Simulation summary

the ZnCdTe (Zn fraction 0.125)–Hg0.3125Mg0.6875S0.3125Te0.6875 heterointerface on a (001) Zn0.25Cd0.75Te substrate was studied in HSE06 + SOC, where its conduction band offset (second layer relative to the first layer) equals -0.0382 eV, its valence band offset (first layer relative to the second layer) equals 0.280 eV, its calculated energy gap of the first layer equals 1.30 eV and its calculated energy gap of the second layer equals 1.55 eV. Within HSE06 + SOC, the InGaP (In fraction 0.0625)–InGaP (In fraction 0.375) heterointerface on a (001) In0.125Ga0.875P substrate is found to have a conduction band offset (second layer relative to the first layer) of 0.00456 eV, a valence band offset (first layer relative to the second layer) of -0.0929 eV, a calculated energy gap of the first layer of 2.14 eV and a calculated energy gap of the second layer of 2.05 eV. Within HSE06 + SOC, In0.8125Ga0.1875As0.1875P0.8125/In0.875Al0.125As0.8125P0.1875 on InP(001) is found to have a conduction band offset (second layer relative to the first layer) of -0.147 eV, a valence band offset (first layer relative to the second layer) of -0.269 eV, a calculated energy gap of the first layer of 1.19 eV and a calculated energy gap of the second layer of 0.778 eV. the AlAsSb (Sb fraction 0.125)–AlAs heterointerface on a (110) AlAs0.875Sb0.125 substrate was studied in HSE06 + SOC, where its conduction band offset (second layer relative to the first layer) equals 0.00151 eV, its valence band offset (first layer relative to the second layer) equals 0.202 eV, its calculated energy gap of the first layer equals 1.75 eV and its calculated energy gap of the second layer equals 1.95 eV. the SiGe (Ge fraction 0.15625)–Si heterointerface on a (110) Si substrate was studied in HSE06 + SOC, where its conduction band offset (second layer relative to the first layer) equals -0.0412 eV, its valence band offset (first layer relative to the second layer) equals 0.171 eV, its calculated energy gap of the first layer equals 0.993 eV and its calculated energy gap of the second layer equals 1.12 eV. the NaTaO3–PbZr0.25Ge0.75O3 heterointerface on a (001) SrTiO3 substrate was studied in a dielectric-dependent hybrid + SOC (remark: this method failed a lab check: barrier for electrons), where its conduction band offset (second layer relative to the first layer) equals -0.189 eV. Within HSE06 + SOC, Si0.9375Ge0.0625/Si0.34375Ge0.65625 on Si0.9375Ge0.0625(001) is found to have a conduction band offset (second layer relative to the first layer) of 0.225 eV, a valence band offset (first layer relative to the second layer) of -0.622 eV, a calculated energy gap of the first layer of 1.09 eV and a calculated energy gap of the second layer of 0.697 eV. Within HSE06 + SOC, the AlAsSb (Sb fraction 0.875)–AlSb heterointerface on a (001) InAs substrate is found to have a conduction band offset (second layer relative to the first layer) of 0.00705 eV, a valence band offset (first layer relative to the second layer) of -0.0844 eV, a calculated energy gap of the first layer of 1.50 eV and a calculated energy gap of the second layer of 1.42 eV.